the gas-phase ligand exchange WCl6 + Al(N(CH3)2)3 → W(N(CH3)2)Cl5 + Al(N(CH3)2)2Cl; transition-state theory with Eckart tunneling on ωB97M-V//ωB97X-D3(BJ) (ωB97X-V for some structures) (remark: not checked against measurements); log10 of the reaction probability per collision (100 °C, high-pressure limit): -7.0; log10 of the reaction probability per collision (200 °C, high-pressure limit): -6.7; log10 of the reaction probability per collision (300 °C, high-pressure limit): -6.5; log10 of the reaction probability per collision (400 °C, high-pressure limit): -6.3
gas-phase addition of SiH$_2$Cl$_2$ to Nb((CH$_3$)$_3$CN)(N(CH$_3$)$_2$)3 giving Nb(SiH$_2$ClNC(CH$_3$)$_3$)(N(CH$_3$)$_2$)3Cl; transition-state theory with Eckart tunneling on ωB97M-V//ωB97X-D3(BJ) (remark: not checked against measurements; a far lower saddle may exist; overstated, as the saddle lies below the reactants; may be far slower at low pressure); log10 of the reaction probability per collision (100 °C, high-pressure limit): -6.3; log10 of the reaction probability per collision (200 °C, high-pressure limit): -6.4; log10 of the reaction probability per collision (300 °C, high-pressure limit): -6.4; log10 of the reaction probability per collision (400 °C, high-pressure limit): -6.4
gas-phase ligand exchange Ru(Me-amd)2(CO)2 + BH3 → RuH(Me-amd)(CO)2 + BH2N(C(CH3)(NCH3))(CH3), Me-amd: N,N'-dimethylacetamidinate; transition-state theory with Eckart tunneling on ωB97M-V//ωB97X-D3(BJ) (remark: not checked against measurements; in ωB97M-V at 300 °C it's limited by collisions, so only an upper bound; overstated, as the saddle lies below the reactants; the pair may be trapped as a complex); log10 of the reaction probability per collision (300 °C, high-pressure limit): 0.0; log10 of the reaction probability per collision (400 °C, high-pressure limit): -0.2
gas-phase abstraction from RuH$_2$(PF$_3$)$_4$ by CH$_3$ to form RuH(PF$_3$)$_4$ and CH$_4$; transition-state theory with Eckart tunneling on ωB97M-V//ωB97X-D3(BJ) (remark: not checked against measurements; overstated, as the saddle lies below the reactants); log10 of the reaction probability per collision (100 °C, high-pressure limit): -4.0; log10 of the reaction probability per collision (200 °C, high-pressure limit): -4.0; log10 of the reaction probability per collision (300 °C, high-pressure limit): -3.9; log10 of the reaction probability per collision (400 °C, high-pressure limit): -3.9
gas-phase ligand exchange between NbBr$_5$ and SiCl$_4$ to form NbBr$_4$Cl and SiBrCl$_3$; transition-state theory with Eckart tunneling on ωB97M-V//ωB97X-D3(BJ) (remark: not checked against measurements); log10 of the reaction probability per collision (100 °C, high-pressure limit): -19.2; log10 of the reaction probability per collision (200 °C, high-pressure limit): -16.4; log10 of the reaction probability per collision (300 °C, high-pressure limit): -14.5; log10 of the reaction probability per collision (400 °C, high-pressure limit): -13.2
gas-phase oxidative addition WCp2 + CH4 → WH(CH3)Cp2; transition-state theory with Eckart tunneling on ωB97M-V//ωB97X-D3(BJ) (remark: this method missed its lab check on rates; needs a change of spin, so may be far slower; may be far slower at low pressure; a path in another spin may be far faster; strong spin-orbit coupling is left out); log10 of the reaction probability per collision (100 °C, triplet path, high-pressure limit): -27.1; log10 of the reaction probability per collision (200 °C, triplet path, high-pressure limit): -22.0; log10 of the reaction probability per collision (300 °C, triplet path, high-pressure limit): -18.6; log10 of the reaction probability per collision (400 °C, triplet path, high-pressure limit): -16.2
gas-phase proton-transfer reaction Ta(CH$_3$)$_2$Cl$_3$ + HCl → Ta(CH$_3$)Cl$_4$ + CH$_4$; transition-state theory with Eckart tunneling on ωB97M-V//ωB97X-D3(BJ) (remark: this method missed its lab check on rates); log10 of the reaction probability per collision (100 °C, high-pressure limit): -9.4; log10 of the reaction probability per collision (200 °C, high-pressure limit): -8.3; log10 of the reaction probability per collision (300 °C, high-pressure limit): -7.6; log10 of the reaction probability per collision (400 °C, high-pressure limit): -7.1
gas-phase protolysis Ru(C2H5)Cp(CO)2 + CH3SH → Ru(CH3S)Cp(CO)2 + C2H6; transition-state theory with Eckart tunneling on ωB97M-V//ωB97X-D3(BJ) (remark: this method missed its lab check on rates); log10 of the reaction probability per collision (100 °C, high-pressure limit): -31.2; log10 of the reaction probability per collision (200 °C, high-pressure limit): -25.8; log10 of the reaction probability per collision (300 °C, high-pressure limit): -22.2; log10 of the reaction probability per collision (400 °C, high-pressure limit): -19.7
gas-phase abstraction V(N(CH$_3$)$_2$)4 + H → V(CH$_3$NCH$_2$)(N(CH$_3$)$_2$)3 + H$_2$; transition-state theory with Eckart tunneling on ωB97M-V//ωB97X-D3(BJ) (remark: not checked against measurements); log10 of the reaction probability per collision (100 °C, high-pressure limit): -3.0; log10 of the reaction probability per collision (200 °C, high-pressure limit): -2.8; log10 of the reaction probability per collision (300 °C, high-pressure limit): -2.5; log10 of the reaction probability per collision (400 °C, high-pressure limit): -2.4
gas-phase abstraction from AlH(CH$_3$)$_2$ by CF$_3$ to form Al(CH$_3$)$_2$ and CHF$_3$; transition-state theory with Eckart tunneling on ωB97M-V//ωB97X-D3(BJ); log10 of the reaction probability per collision (100 °C, high-pressure limit): -5.5; log10 of the reaction probability per collision (200 °C, high-pressure limit): -5.4; log10 of the reaction probability per collision (300 °C, high-pressure limit): -5.3; log10 of the reaction probability per collision (400 °C, high-pressure limit): -5.2
gas-phase silylation Hf(N(CH3)2)3Cp + Si2H6 → Hf(N(CH3)2)2(SiH3)Cp + SiH3N(CH3)2; transition-state theory with Eckart tunneling on ωB97M-V//ωB97X-D3(BJ) (remark: not checked against measurements); log10 of the reaction probability per collision (100 °C, high-pressure limit): -19.2; log10 of the reaction probability per collision (200 °C, high-pressure limit): -16.8; log10 of the reaction probability per collision (300 °C, high-pressure limit): -15.2; log10 of the reaction probability per collision (400 °C, high-pressure limit): -14.1
vapor-phase protolysis RuOF4 + (CH3)2NNH2 -> RuO(CH3N(CH3)NH)F3 + HF; transition-state theory with Eckart tunneling on ωB97M-V//ωB97X-D3(BJ) (remark: this method missed its lab check on rates; in ωB97M-V at 300 °C it's limited by collisions, so only an upper bound; overstated, as the saddle lies below the reactants); log10 of the reaction probability per collision (100 °C, high-pressure limit): 0.0; log10 of the reaction probability per collision (200 °C, high-pressure limit): 0.0; log10 of the reaction probability per collision (300 °C, high-pressure limit): -0.1; log10 of the reaction probability per collision (400 °C, high-pressure limit): -0.4
the gas-phase protolysis Pt(CH3)3Cp + HI → Pt(CH3)3I + CpH; transition-state theory with Eckart tunneling on ωB97M-V//ωB97X-D3(BJ) (remark: this method missed its lab check on rates); log10 of the reaction probability per collision (100 °C, high-pressure limit): -16.3; log10 of the reaction probability per collision (200 °C, high-pressure limit): -13.8; log10 of the reaction probability per collision (300 °C, high-pressure limit): -12.2; log10 of the reaction probability per collision (400 °C, high-pressure limit): -11.1
the gas-phase ligand exchange Rh(EtCp)(CO)2 + Al(CH3)3 → Rh(CH3)(CO)2 + Al(EtCp)(CH3)2; transition-state theory with Eckart tunneling on ωB97M-V//ωB97X-D3(BJ) (remark: not checked against measurements; one step's saddle wasn't found in DFT); log10 of the reaction probability per collision (100 °C, high-pressure limit): -20.3; log10 of the reaction probability per collision (200 °C, high-pressure limit): -16.4; log10 of the reaction probability per collision (300 °C, high-pressure limit): -14.5; log10 of the reaction probability per collision (400 °C, high-pressure limit): -13.3
gas-phase ligand exchange Ni(acac)2 + Al(CH3)3 → Ni(acac)(CH3) + Al(acac)(CH3)2, acac: acetylacetonate; transition-state theory with Eckart tunneling on ωB97M-V//ωB97X-D3(BJ) (remark: not checked against measurements; a ground state's spin is unsure; overstated, as the saddle lies below the reactants); log10 of the reaction probability per collision (100 °C, high-pressure limit): -0.7; log10 of the reaction probability per collision (200 °C, high-pressure limit): -2.1; log10 of the reaction probability per collision (300 °C, high-pressure limit): -2.9; log10 of the reaction probability per collision (400 °C, high-pressure limit): -3.5
gas-phase protolysis B(CH3)3 + CH3C(O)OH → B(CH3)2(OC(CH3)(O)) + CH4; transition-state theory with Eckart tunneling on ωB97M-V//ωB97X-D3(BJ) (remark: this method missed its lab check on rates); log10 of the reaction probability per collision (100 °C, high-pressure limit): -10.6; log10 of the reaction probability per collision (200 °C, high-pressure limit): -9.8; log10 of the reaction probability per collision (300 °C, high-pressure limit): -9.1; log10 of the reaction probability per collision (400 °C, high-pressure limit): -8.6
the gas-phase protolysis TaH3Cp2 + CH3OH → TaH2(CH3O)Cp2 + H2; transition-state theory with Eckart tunneling on ωB97M-V//ωB97X-D3(BJ) (remark: this method missed its lab check on rates); log10 of the reaction probability per collision (100 °C, high-pressure limit): -22.9; log10 of the reaction probability per collision (200 °C, high-pressure limit): -19.1; log10 of the reaction probability per collision (300 °C, high-pressure limit): -16.6; log10 of the reaction probability per collision (400 °C, high-pressure limit): -14.9